DFT results

GeSnO₂ [P4mm]; r²SCAN+rVV10; hole mass (harmonic mean over directions): 1.093 m_e
Pb₄As₂S₅Te₂ [R-3m]; r²SCAN+rVV10; hole mass (harmonic mean over directions): 0.279 m_e